Computed values

HSE06 on r2SCAN geometries run on amorphous In-Ga-Zn-O (In:Ga:Zn = 3:2:1), O atom (bonded to 2 In and 1 Ga; 3.11 Å from the defect) at an O vacancy (charge +2; the missing O was bonded to 1 In and 2 Ga; nearest metals In at 2.2 Å, Ga at 2.4 Å, Ga at 3.2 Å, In at 3.7 Å and Ga at 3.8 Å) (remark: such values missed their lab check; a learned potential made the glass) finished: C_Q(¹⁷O) = 3.69 MHz
ωB97X-D3(BJ) run on gas-phase protolysis Ir(MeCp)(cod) + N2H4 → Ir(NH2NH)(cod) + MeCpH, MeCpH: 1-methylcyclopentadiene, cod: 1,5-cyclooctadiene finished: internuclear separation of the reacting Ir–C bond in the first reactant = 2.20 angstrom, Mayer bond order (MBO) of the reactive Ir–C bond in the first reactant = 1.95, net charge on the Ir atom in reactant 1 by Hirshfeld partitioning = 0.19 e, r(H-N) for the reacting bond of reactant 2 = 1.02 angstrom, MBO of the reacting H–N bond in reactant 2 = 0.99
HSE06-D3(BJ)//r2SCAN+rVV10 run on β-ZrF₄ (1̄11) surface, ligand transfer F* + Ga(CH3)3 → CH3* + GaF(CH3)2, which hands CH3 to a top Zr atom (originally bonded to 6 F), 1.80 nm² surface cell (remark: not checked against measurements) finished: ΔE_ads before reaction (negative if bound) = -0.65 eV, net reaction energy including product desorption, relative to the separated reactants = 1.10 eV, reaction energy with products still adsorbed, relative to the separated reactants = -0.52 eV, E_des of the gaseous product = 1.61 eV
r2SCAN on HSE06 geometries run on Si, complex formed by a substitutional Ge atom and a substitutional S atom, charge +1, spin 1/2, about C3v symmetry, nucleus: Si with 4 Si at 2.35 to 2.36 Å, 3.65 Å from the atom with the most spin, mean of 3 alike finished: spin density integrated over the atom's Voronoi cell = 0.022 electrons
HSE06 on r2SCAN+rVV10 geometries run on antiparallel bilayer CdBr₂ with AbC AcB stacking, sites labeled bottom to top, uppercase for anions and lowercase for cations (remark: not checked against measurements) finished: average electrostatic potential at the top-layer atoms relative to the bottom-layer atoms = -4.1 mV
rev-vdW-DF2 run on cluster of 4 rhenium atoms on a silanized, (101)-oriented α-cristobalite SiO₂ substrate with 2.4 trimethylsilyloxy and 2.4 OH groups per square nanometre, prior to any reaction with the substrate (remark: the same calculation in r2SCAN+rVV10 missed its lab check; may include a change of the surface itself; an atom lies within the surface; a lower flat form between the capping groups may have been missed; rests on an intact structure that is metastable against reacting with the surface; the flat form may be barely stable, or a saddle; the flat form isn't level) finished: energy of the heaped or upright form relative to the flat-lying form = -0.84 eV
harmonic transition-state theory on rev-vdW-DF2 run on formation of 2 OH* from H₂O* and O* on the Ir(100) facet (remark: this method missed its lab check on barriers; a lower minimum lies just before the saddle) finished: log₁₀(k1/s⁻¹), forward step, per site with θ = 1 for each adsorbed reactant, T = 200 °C = 13.0, log₁₀(k1/s⁻¹), forward step, per site with θ = 1 for each adsorbed reactant, T = 300 °C = 13.1, log₁₀(k1/s⁻¹), forward step, per site with θ = 1 for each adsorbed reactant, T = 400 °C = 13.1
DD-r2SCAN run on wurtzite BeO (space group P6₃mc), complex formed by a F dopant on an O site and a Li dopant on a Be site, lowest formation energy configuration for each q (remark: not checked against measurements) finished: V_rel (q = 0) = 4.9 Å³, formation energy sensitivity to equibiaxial tensile strain in the (001) plane for the defect with charge 0, ∂E_form/∂ε = -127 meV/%, lowest slope of formation energy vs. tensile strain among defect orientations, uniaxial stress along [100], charge 0 = -54 meV/%, highest slope of formation energy vs. tensile strain among defect orientations, uniaxial stress along [100], charge 0 = -45 meV/%
HSE06 run on β-Ga₂O₃ (space group C2/m), vanadium dopant on a Ga site, at the Ga site with 6 O neighbors (average distance 2.00 Å), spin moment 0 μB in the +2 charge state and 1 μB in the +1 charge state, with the +2 charge state in a metastable structure (remark: the host also self-traps holes; such barriers missed their lab check, and real ones can be far lower) finished: classical barrier for hole capture at charge state +1 (configuration-coordinate diagram) = 0.00 eV, Marcus barrier height for hole trapping at the defect with charge +1 = 0.00 eV
rev-vdW-DF2 run on elementary step CF₂C(O)CC(CF₂)O* → CF₂C(O)CC(CF)O* + F* on the Al/Cu-terminated η2-CuAl(001) surface, with cell axes ordered b < c < a (remark: the saddle has no imaginary mode on a rigid slab) finished: carbon-fluorine distance in the activated complex (bond being broken) = 1.53 angstrom, net charge on the adsorbate at the saddle point (Bader partitioning) = -3.07 e, ZPE correction to Ea,fwd = -0.01 eV
binary-encounter-Bethe (BEB) theory on Hartree-Fock orbitals with an ωB97M-V threshold run on gaseous GaCl2(OSiMe3), name: dichloro(trimethylsiloxo)gallium (remark: this method missed its lab check) finished: maximum total electron-impact ionization cross section = 21.1 Å²
r2SCAN on r2SCAN+rVV10 geometries run on bare In0.5Ga0.5As(110), intact adsorbed H2O2, coverage 0.69 per nm² (remark: the alloy is an ordered stand-in; at best metastable, as a reacted form is lower) finished: change in vacuum level on adsorption (after minus before) = 0.13 eV